Simulation summary

1. Ta2Cr4Si5 [Ibam, no. 72]: DFT (PBEsol) pressure coefficient dν/dP of the highest optical mode at Γ 3.43 cm⁻¹ per GPa, Gruneisen parameter of the highest-frequency Gamma-point phonon 1.50, dω/dP of the highest Raman-active mode 3.43 cm⁻¹ per GPa, smallest zone-centre mode Grüneisen parameter γ_i (ω > 50 cm⁻¹) 1.15, B (hydrostatic compression) 233 GPa, ω_max(Γ) without LO-TO splitting 533 1/cm
2. NF3·HF [P-1, no. 2]: r2SCAN+rVV10 formation enthalpy -0.89 eV/atom